Calculated properties

Compound	Space group	System	Functional	Remark	Result
cubic SrSnO3	Pm-3m	-	PBEsol	doubtful	nearest-neighbor distance averaged over all atoms 2.201 Å; a 4.066 Å; average Sn-site bond length (6 nearest neighbors) 2.033 Å
WMoN2	Amm2	-	r2SCAN	-	mass density 12.51 g/cm3; nearest-neighbor distance averaged over all atoms 2.159 Å; a 5.771 Å; lattice parameter b 5.721 Å; cell parameter along the c axis 9.903 Å
rutile-type palladium(II) fluoride	P42/mnm, #136	-	PBEsol	-	density of electronic states g(E) within roughly 0.2 eV on either side of the Fermi level 0.766 states/eV per atom
trigonal ordered GaSe0.75S0.25	P3m1, #156	-2.4% equibiaxial strain in (0001)	SevenNet-l3i5+D3(BJ) (machine-learned potential)	-	minimum optical phonon frequency ω_min at the Γ point (imaginary modes negative) 16.95 1/cm